Simulation summary

According to RPBE on r²SCAN geometries, Ta in solid solution in V2N (space group P-31m) (element-rich limits at μ_i = μ_i(pure element) or where a vacancy formation energy reaches zero, other compounds neglected) (remark: not checked against measurements; this route is in doubt) has a V-rich equilibrium activation enthalpy of interstitial diffusion, with its most stable site as the zero of energy of 6.74 eV and a N-rich equilibrium activation enthalpy of interstitial diffusion, with its most stable site as the zero of energy of 8.01 eV.

According to r²SCAN, an In atom (bonded to 6 O; 3.06 Å from the defect) at interstitial H (charge -1; as H on metal; nearest metals In at 1.8 Å, In at 2.6 Å, In at 2.9 Å, In at 3.0 Å and In at 3.1 Å) in amorphous InGaZnO_x (In/Ga/Zn molar ratio 10/1/1) (remark: not checked against measurements; a learned potential made the glass; the structure isn't a minimum in HSE06; usually not the lowest form at this charge; without the cell's charged background, about 0.2 eV higher per unit of positive charge; with the core hole its sign may differ) has an In 1s binding energy shift without final-state effects, relative to the In average in the defect-free film of -0.23 eV and a change in the atom's initial-state In 1s binding energy on introducing the defect of 0.01 eV.

At the RPBE//rev-vdW-DF2 level, Al(C2H5)2* + CuI* → Al(C2H5)2I* + Cu* on Al/Cu-terminated η2-CuAl(001) (b < c < a setting) shows an activation energy relative to the separately adsorbed reactants of 0.85 eV.

At the BEEF-vdW on rescaled rev-vdW-DF2 geometries level, near-surface diffusion of N deeper into Al/Rh-terminated RhAl(110) (1.3 N/nm², most stable surface site → most stable subsurface site within the top 2.15 Å) (remark: not checked against measurements) shows an overall activation energy (no ZPE) of 1.90 eV.